Calculated properties

formula  symmetry  theory  result
Zr₄CON₂  P2/m  DFT (r2SCAN)  Drude plasma frequency 5.48 eV; rms band velocity at the Fermi level 7.10 ×10⁵ m/s; ρ0λ product 12.3 ×10⁻¹⁶ Ω m²; ωp,min 4.08 eV; largest principal plasma frequency 6.41 eV; resistivity × MFP along the best axis 9.38 ×10⁻¹⁶ Ω m²
intermetallic SrCuZn₂  R3m  DFT (r2SCAN)  Drude plasma frequency 5.88 eV; rms band velocity at the Fermi level 8.44 ×10⁵ m/s; ρ0λ product 13.0 ×10⁻¹⁶ Ω m²; ωp,min 3.40 eV; largest principal plasma frequency 6.79 eV; resistivity × MFP along the best axis 10.2 ×10⁻¹⁶ Ω m²
intermetallic HfPdAgIn  F-43m  DFT (r2SCAN)  Drude plasma frequency 4.33 eV; rms band velocity at the Fermi level 6.16 ×10⁵ m/s; ρ0λ product 16.4 ×10⁻¹⁶ Ω m²
intermetallic Y₇Rh₃  P6₃mc  DFT (r2SCAN)  Drude plasma frequency 1.15 eV; rms band velocity at the Fermi level 1.58 ×10⁵ m/s; ρ0λ product 63.1 ×10⁻¹⁶ Ω m²; ωp,min 1.08 eV; largest principal plasma frequency 1.27 eV; resistivity × MFP along the best axis 51.3 ×10⁻¹⁶ Ω m²
intermetallic MnSn₂  I4/mcm  DFT (r2SCAN)  Drude plasma frequency 3.67 eV; rms band velocity at the Fermi level 5.09 ×10⁵ m/s; ρ0λ product 19.7 ×10⁻¹⁶ Ω m²; ωp,min 3.28 eV; largest principal plasma frequency 3.85 eV; resistivity × MFP along the best axis 17.4 ×10⁻¹⁶ Ω m²
iridium tin antimonide (Ir₂SnSb)  Pmc2₁  DFT (r2SCAN)  Drude plasma frequency 3.68 eV; rms band velocity at the Fermi level 6.48 ×10⁵ m/s; ρ0λ product 25.3 ×10⁻¹⁶ Ω m²; ωp,min 2.98 eV; largest principal plasma frequency 4.67 eV; resistivity × MFP along the best axis 17.0 ×10⁻¹⁶ Ω m²
LaMgRh2Si2  P-3m1  DFT (r2SCAN)  Drude plasma frequency 4.62 eV; rms band velocity at the Fermi level 5.70 ×10⁵ m/s; ρ0λ product 13.7 ×10⁻¹⁶ Ω m²; ωp,min 3.72 eV; largest principal plasma frequency 5.01 eV; resistivity × MFP along the best axis 12.4 ×10⁻¹⁶ Ω m²
intermetallic Ca₅Ga₂Al  I4/mcm  DFT (r2SCAN)  Drude plasma frequency 2.31 eV; rms band velocity at the Fermi level 3.37 ×10⁵ m/s; ρ0λ product 33.1 ×10⁻¹⁶ Ω m²; ωp,min 2.13 eV; largest principal plasma frequency 2.63 eV; resistivity × MFP along the best axis 27.7 ×10⁻¹⁶ Ω m²
Y₃Cu₄P₄O₂  I4/mmm  DFT (r2SCAN)  Drude plasma frequency 2.83 eV; rms band velocity at the Fermi level 5.21 ×10⁵ m/s; ρ0λ product 35.6 ×10⁻¹⁶ Ω m²; ωp,min 0.68 eV; largest principal plasma frequency 3.43 eV; resistivity × MFP along the best axis 24.6 ×10⁻¹⁶ Ω m²
niobium iridium boride (NbIrB₃)  Cmcm  DFT (r2SCAN)  Drude plasma frequency 4.43 eV; rms band velocity at the Fermi level 5.44 ×10⁵ m/s; ρ0λ product 14.7 ×10⁻¹⁶ Ω m²; ωp,min 3.14 eV; largest principal plasma frequency 5.22 eV; resistivity × MFP along the best axis 11.0 ×10⁻¹⁶ Ω m²
intermetallic Zr₅GaSn₃  P6₃/mcm  DFT (r2SCAN)  Drude plasma frequency 2.61 eV; rms band velocity at the Fermi level 2.97 ×10⁵ m/s; ρ0λ product 23.8 ×10⁻¹⁶ Ω m²; ωp,min 1.99 eV; largest principal plasma frequency 3.54 eV; resistivity × MFP along the best axis 14.6 ×10⁻¹⁶ Ω m²
Ti2Ru5SiB2  P4/mbm  DFT (r2SCAN)  Drude plasma frequency 3.39 eV; rms band velocity at the Fermi level 3.49 ×10⁵ m/s; ρ0λ product 16.6 ×10⁻¹⁶ Ω m²; ωp,min 2.11 eV; largest principal plasma frequency 5.05 eV; resistivity × MFP along the best axis 8.42 ×10⁻¹⁶ Ω m²
intermetallic Ti₆WGa₅  C2/m  DFT (r2SCAN)  Drude plasma frequency 2.50 eV; rms band velocity at the Fermi level 2.24 ×10⁵ m/s; ρ0λ product 18.6 ×10⁻¹⁶ Ω m²; ωp,min 2.24 eV; largest principal plasma frequency 2.67 eV; resistivity × MFP along the best axis 16.5 ×10⁻¹⁶ Ω m²
Ba3PdZn3  C2/m  DFT (r2SCAN)  Drude plasma frequency 2.30 eV; rms band velocity at the Fermi level 3.15 ×10⁵ m/s; ρ0λ product 31.9 ×10⁻¹⁶ Ω m²; ωp,min 1.89 eV; largest principal plasma frequency 2.77 eV; resistivity × MFP along the best axis 23.1 ×10⁻¹⁶ Ω m²
intermetallic BaMgRhAl₂  P4/mmm  DFT (r2SCAN)  Drude plasma frequency 2.60 eV; rms band velocity at the Fermi level 4.18 ×10⁵ m/s; ρ0λ product 33.5 ×10⁻¹⁶ Ω m²; ωp,min 2.34 eV; largest principal plasma frequency 2.72 eV; resistivity × MFP along the best axis 30.7 ×10⁻¹⁶ Ω m²
niobium osmium telluride (NbOsTe₄)  Pmn2₁  r2SCAN+rVV10  Drude plasma frequency 1.67 eV; rms band velocity at the Fermi level 2.79 ×10⁵ m/s; ρ0λ product 53.8 ×10⁻¹⁶ Ω m²; ωp,min 0.92 eV; largest principal plasma frequency 2.54 eV; resistivity × MFP along the best axis 25.4 ×10⁻¹⁶ Ω m²
intermetallic Y₂Au₄ZnAl₃  P-4m2  DFT (r2SCAN)  Drude plasma frequency 5.10 eV; rms band velocity at the Fermi level 6.61 ×10⁵ m/s; ρ0λ product 13.2 ×10⁻¹⁶ Ω m²; ωp,min 3.87 eV; largest principal plasma frequency 5.62 eV; resistivity × MFP along the best axis 10.9 ×10⁻¹⁶ Ω m²
Ru4AlSi3  I4/mmm  DFT (r2SCAN)  Drude plasma frequency 5.99 eV; rms band velocity at the Fermi level 10.2 ×10⁵ m/s; ρ0λ product 14.4 ×10⁻¹⁶ Ω m²; ωp,min 5.85 eV; largest principal plasma frequency 6.06 eV; resistivity × MFP along the best axis 14.0 ×10⁻¹⁶ Ω m²
intermetallic Mg₃Zr₂  R-3m  DFT (r2SCAN)  Drude plasma frequency 3.51 eV; rms band velocity at the Fermi level 4.55 ×10⁵ m/s; ρ0λ product 20.2 ×10⁻¹⁶ Ω m²; ωp,min 2.90 eV; largest principal plasma frequency 3.77 eV; resistivity × MFP along the best axis 17.3 ×10⁻¹⁶ Ω m²
TiCo3Ga2  P-3m1  DFT (r2SCAN)  Drude plasma frequency 2.94 eV; rms band velocity at the Fermi level 3.99 ×10⁵ m/s; ρ0λ product 24.1 ×10⁻¹⁶ Ω m²; ωp,min 2.56 eV; largest principal plasma frequency 3.11 eV; resistivity × MFP along the best axis 21.2 ×10⁻¹⁶ Ω m²
thulium rhodium germanide (Tm₂Rh₃Ge₅)  C2/c  DFT (r2SCAN)  Drude plasma frequency 2.60 eV; rms band velocity at the Fermi level 3.43 ×10⁵ m/s; ρ0λ product 27.6 ×10⁻¹⁶ Ω m²; ωp,min 2.33 eV; largest principal plasma frequency 2.81 eV; resistivity × MFP along the best axis 24.5 ×10⁻¹⁶ Ω m²
YMg2Au4In  R-3m  DFT (r2SCAN)  Drude plasma frequency 5.58 eV; rms band velocity at the Fermi level 8.23 ×10⁵ m/s; ρ0λ product 13.5 ×10⁻¹⁶ Ω m²; ωp,min 5.57 eV; largest principal plasma frequency 5.59 eV; resistivity × MFP along the best axis 13.4 ×10⁻¹⁶ Ω m²
Sc2RhSi2  C2/m  DFT (r2SCAN)  Drude plasma frequency 2.63 eV; rms band velocity at the Fermi level 3.00 ×10⁵ m/s; ρ0λ product 22.6 ×10⁻¹⁶ Ω m²; ωp,min 2.19 eV; largest principal plasma frequency 2.89 eV; resistivity × MFP along the best axis 18.7 ×10⁻¹⁶ Ω m²
intermetallic Ta₅Ru₆Zn  Cmmm  DFT (r2SCAN)  Drude plasma frequency 3.71 eV; rms band velocity at the Fermi level 3.14 ×10⁵ m/s; ρ0λ product 12.3 ×10⁻¹⁶ Ω m²; ωp,min 3.25 eV; largest principal plasma frequency 4.32 eV; resistivity × MFP along the best axis 8.86 ×10⁻¹⁶ Ω m²